DFT results

compound, symmetry, case, method, substitution energy E_sub [eV]
Pd2V3, I4/mmm, "vanadium-site tantalum (Ta_V) (13-fold site), site fraction 1/15", GGA-PBEsol, -0.01
Hf3Sb, P1, "antimony-site bismuth (BiSb), site fraction 1/8", r²SCAN, 1.16